Calculations on CH$_2$N(C)CHC* decomposition to CH$_2$NC* + CHC* on an Ni-terminated δ-Ni$_2$Si(100) slab with axes labelled so that b < a < c with optB88-vdW//rev-vdW-DF2 (remark: the same calculation in rev-vdW-DF2 missed its lab check) yield a reaction barrier measured from the adsorbed reactant of 0.70 eV.
With PBEsol, we obtain for Zn/Ti co-doped rocksalt GaN with 8.33% Zn and 8.33% Ti on the cation sites (fully relaxed, single Ga$_{40}$Zn$_4$Ti$_4$N$_{48}$ SQS) (remark: not checked against measurements) a cell length a of 4.233 Å.
With r²SCAN, we obtain for the (11-24) twin boundary in WC-type WC (remark: a lower structure may exist) a minimum C-C distance of 1.46 Å, a shortest carbon-tungsten distance of 2.11 Å and a minimum W-W distance of 2.64 Å.
With LDA, we obtain for perovskite SrTiO3 with 1 Hf for Ti in 4 formula units ((110) film at 0% biaxial strain, space group P1, pseudocubic axes a ≤ b) (remark: the same calculation in r2SCAN+rVV10 missed its lab check; for one orientation of the dopants; the cell is polar, so this may be a frozen ferroelectric's response; r2SCAN+rVV10 missed a lab check of how strain shifts anatase's soft mode; omits the quantum motion that keeps real SrTiO3 non-polar) a soft-mode frequency along the a axis of 87 1/cm, a soft-mode frequency ω$_s$ in the b direction of 40 1/cm, a wavenumber of the soft transverse optical phonon polarised along c of 133 1/cm, a Δε$_{soft}$/ε$_{ion}$ along a of 0.20, a relative weight of the soft mode in the phonon part of the permittivity (E ∥ b) of 0.13 and a fractional soft-mode contribution to ε$_{ion}$ along c of 0.15.
Calculations on the reaction Mo((CH3)3CN)2(N(CH3)2)2(NH3)* → Mo((CH3)3CN)2(HN(CH3)2)(N(CH3)2)(NH2)* on Mo/N-terminated β-Mo2N(001) with RPBE//rev-vdW-DF2 (remark: this method puts whole depositions too far uphill; the program warned about an electronic state) yield a reaction energy with each species adsorbed separately of -0.37 eV.
Calculations on wurtzite AlN doped with 16.7% Sc on the cation sites ((0001) film, +1% biaxial strain, one Al$_{40}$Sc$_8$N$_{48}$ SQS, single-domain) with r²SCAN+rVV10 (remark: not checked against measurements) yield a piezoelectric charge constant d$_{33}$,f of a clamped film, perpendicular to the film plane of 8.82 pm/V.
With RPBE//rev-vdW-DF2, we obtain for the reaction MoO2Cl2* → MoO2Cl* + Cl* on Si-terminated tetragonal MoSi2(112) precovered with 16.9 Si per nm² (1.24 nm² cell) (remark: the surface itself rearranges; the layer rearranges into a lower form than its reference; the layer has a lower arrangement that the search missed; counts from the reactant's rearranged layer) a reaction barrier measured from the adsorbed reactant of 0.28 eV.
Calculations on the reaction Si-O + HCl → Si-Cl + H-O of one molecule with one Si-O bond in organosilicate glass (SiCOH) with two methyl groups to three Si (modelled as Si27C18O45H54) (at one 1.65 Å bond picked for a low transition state, with the attacked Si bonded to 3 O and 1 C, and the leaving O to 2 Si at an angle of 127° to the bond, in the product) with r²SCAN+rVV10 (remark: the glass is a bond-switching model) yield a Bader charge on the attacked Si atom of 3.08 e, a leaving O Bader charge of -1.46 e, a net atomic charge of the molecule's Cl from Bader analysis of -0.77 e and a QTAIM charge of the transferred H atom of 0.63 e.
Calculations on B trapped at a vacancy of Al in OsAl (space group Pm-3m) with RPBE on rescaled r²SCAN geometries (remark: not checked against measurements; the lone vacancy reconstructs, with one Os atom moved from its own site to a site of Al) yield a log₁₀(N$_{vac}$/N$_{host}$) for a trapped B fraction of 0.5 at T = 100 °C of -25.9, a log₁₀(N$_{vac}$/N$_{host}$) for a trapped B fraction of 0.5 at T = 400 °C of -14.5 and a log₁₀(N$_{vac}$/N$_{host}$) for a trapped B fraction of 0.5 at T = 800 °C of -9.2.
Calculations on a surface N atom (bonded to H and Si, and to Si of the adsorbate; level with the adsorbate-free surface's top heavy atom) beside the adsorbed product of the step N-H* + N-Si(SiCl3)Cl2* → (N)2Si(SiCl3)Cl* + HCl (earlier: Si2Cl6 binds at N-H and loses Cl as HCl; SiCl3 = trichlorosilyl) on β-Si3N4(0001) with 6.0 NH2 and 6.0 NH per nm² (coverage 0.67 per nm²) with HSE06 ΔSCF on r²SCAN+rVV10 geometries (remark: its lab check passed, but had no case like this; the product may have lower forms) yield a N 1s core-electron binding energy (CEBE) from the adsorbate-free substrate's vacuum level on a scale anchored to one measured line of 401.46 eV and a ΔBE(N 1s) vs. the substrate peak of 1.03 eV.
Calculations on CH$_3$NH* dissociation into CH$_3$N* and H* on the Si-terminated C49-TiSi$_2$(021) surface (a < c < b) with harmonic transition-state theory on optB88-vdW//rev-vdW-DF2 (remark: the same calculation in rev-vdW-DF2 missed its lab check on barriers) yield a log10 k$_{fwd}$ (s⁻¹) at 200 °C of 2.9, a log10 k$_{fwd}$ (s⁻¹) at 300 °C of 4.7, a log10 k$_{fwd}$ (s⁻¹) at 400 °C of 5.9 and a 300 °C reverse rate constant per site at unit coverages, log10(k/s⁻¹) of 3.5.
Calculations on Al(C$_2$H$_5$)$_2$F* → Al(C$_2$H$_5$)$_2$* + F* on Al/Rh-terminated RhAl(110) with optB88-vdW//rev-vdW-DF2 (remark: the same calculation in rev-vdW-DF2 missed its lab check; the top lies below the separated reactants or products) yield a reaction barrier measured from the adsorbed reactant of 0.77 eV and an energy of the activated complex relative to the reactant in the gas phase of -1.13 eV.
Calculations on oxygen interstitial defect in a-In-Zn-O, In/Zn = 1/2 (at a site where it rests at charge 0 as a peroxide ion, with O bonded to Zn at 1.97 Å, Zn at 2.08 Å, and O bonded to In at 2.13 Å, In at 2.23 Å, Zn at 2.42 Å) with DD-PBE0 (remark: a learned potential made the glass; not checked against measurements, and a related check on crystals missed; one site in one model) yield an E$_{CBM}$ - E(0/-2) of 0.69 eV and an E(0/-2) - E$_{VBM}$ of 2.04 eV.
With rev-vdW-DF2//r²SCAN+rVV10, we obtain for the reaction 2 P (top layer) → P2(g) + a dimer vacancy (desorption of a group V dimer) at the two atoms of one dimer (bare P and bare P) on clean Si(001)-(2×1) capped with a single atomic layer of P (surface supercell of 2.36 nm²) (remark: not checked against measurements; for the first to leave a perfect terrace; no saddle was found) a forward activation energy of 5.73 eV.
With r²SCAN, we obtain for an O atom (bonded to 2 Ga and 1 Zn; 3.98 Å from the defect) at interstitial H (charge +1; as a hydroxyl; nearest metals Ga at 2.6 Å, Zn at 2.6 Å, Ga at 2.6 Å, Ga at 2.9 Å and Ga at 3.3 Å) in a-InGaZnO (In:Ga:Zn = 2:3:1) (remark: such values missed their lab check; a learned potential made the glass) a C_Q(¹⁷O) of -4.32 MHz and an electric field gradient asymmetry parameter of 0.89.
With r²SCAN, we obtain for an O atom (bonded to 1 In, 1 Ga and 1 Zn; 3.24 Å from the defect) at interstitial H (charge -1; as a hydroxyl; nearest metals Zn at 2.4 Å, In at 2.7 Å, In at 2.8 Å, Zn at 2.9 Å and In at 2.9 Å) in InGaZnO$_4$ in a low-density amorphous state at 4.75 g/cm³ (remark: not checked against measurements; a learned potential made the glass; metals trap two of the electrons, and in HSE06 such forms are almost never as stable as charge +1; includes a lasting rearrangement of the glass; without the cell's charged background, about 0.2 eV higher per unit of positive charge; with the core hole its sign may differ) an initial-state O 1s core-level shift (CLS) from the mean O binding energy in the defect-free film of -0.40 eV and a ΔE$_B$(O 1s, initial state) with respect to the same site in the defect-free cell of -0.38 eV.
With r²SCAN+rVV10, we obtain for TaCl$_5$ on a (2×1)-O overlayer at threefold hollows on Mo(110), θ_O = 1/2 ML (molecularly adsorbed at 0.89 per nm²) (remark: at best metastable, as a reacted form is lower in r2SCAN+rVV10) a minimum Cl-Mo distance between adsorbate Cl and surface Mo of 2.60 Å, a minimum Ta-O distance between adsorbate Ta and surface O of 1.96 Å and a largest-magnitude change in Ta-Cl bond length on adsorption (signed) of 0.402 Å.
With r²SCAN+rVV10//rev-vdW-DF2, we obtain for CH2C(O)CHCC(CC)CC adsorbed on Ru(10-11) (remark: the same calculation in rev-vdW-DF2 missed its lab check) a formation energy E$_f$ with respect to gaseous CH$_4$, H$_2$O and H$_2$ of 10.73 eV.
Calculations on the $\mathrm{S_{O}}$ defect in rock-salt MgO (lowest formation energy configuration for each q) with DD-r²SCAN (remark: not checked against measurements) yield an E(+2/+1) - E$_{VBM}$ of 1.40 eV, a ∂(ε(+2/+1) − E$_{VBM}$)/∂P of -30 meV/GPa and a linear pressure coefficient of E$_{CBM}$ − ε(+2/+1) of 94 meV/GPa.
With PBEsol + Landauer transport, we obtain for W at the Σ3 (111)[1-10] symmetric tilt grain boundary (coherent twin) in fcc Cu (substituting for Cu, 3.01 solute atoms per nm²) (remark: the same calculation in r2SCAN missed its lab check on pure metals' clean boundaries; the solute hardly binds there; the solute's site lies off the boundary plane; may not be converged) a ΔRA relative to the clean boundary of 0.953 fΩ m², a specific resistance of 0.980 fΩ m², a mean probability of electron backscattering at the interface of 52.2 % and a Landauer G/A of 0.5329 ×10¹⁵ S/m².
With r²SCAN+rVV10//rev-vdW-DF2, we obtain for dissociation of adsorbed SiCl$_2$I into SiClI* and Cl* on Si-terminated t-WSi$_2$(112) (tetragonal) (remark: the same calculation in rev-vdW-DF2 missed its lab check; the saddle has no imaginary mode on a rigid slab) a reaction barrier measured from the adsorbed reactant of 0.11 eV.
Calculations on the reaction O-H* + SiMe2(tBu)(NMe2) → O-SiMe2(tBu)* + HNMe2 (SiMe2(tBu)(NMe2) = (tert-butyl)(dimethylamino)dimethylsilane) on methylated amorphous SiO2 (a model of SiOCH), with 2.8 Si-CH3 and 1.4 OH per nm² (1.45 nm² cell, gas at 10 Pa) with transition-state theory on ωB97M-V//r²SCAN+rVV10 (remark: r2SCAN+rVV10 missed its lab check on sticking probabilities; one patch of a glass that a learned potential made; the slab may have a lower form) yield a common logarithm of the net per-site reaction rate in s⁻¹ at 150 °C, competition from other reactions ignored of -1.2, a common logarithm of the net per-site reaction rate in s⁻¹ at 250 °C, competition from other reactions ignored of -1.7, a common logarithm of the net per-site reaction rate in s⁻¹ at 350 °C, competition from other reactions ignored of -2.0 and a common logarithm of the net per-site reaction rate in s⁻¹ at 450 °C, competition from other reactions ignored of -2.2.
Calculations on a Si vacancy with added H near the interface of HfO2/SiO2 on Si0.75Ge0.25(001) strained to Si (3.1 Å into Si$_{0.75}$Ge$_{0.25}$ from interface 1 (top (001) face of Si$_{0.75}$Ge$_{0.25}$, in contact with SiO$_2$)) with HSE06 (remark: one site in one model; this method missed its lab check) yield a Fermi contact coupling of 29Si at the atom carrying the most spin, charge state 0 of -255.1 MHz.
Calculations on antipolar orthorhombic (Pbca) HfO2 with Y on 3.12% of the cation sites and F on 1.56% of the anion sites (stress-free, one quasi-random Hf31YO63F cell) with PBEsol (remark: not checked against measurements) yield a relative energy with respect to the ferroelectric Pca2_1 phase of -15.2 meV per formula unit.